crystal & space group & system & method & surface formation energy [J m-2] \\
\hline
ordered In$_{0.5}$Ga$_{0.5}$Sb & P3m1, #156 & (11$\bar{2}$0)-oriented surface, d$_{slab}$ = 6.8 Å & PBE & 0.33 \\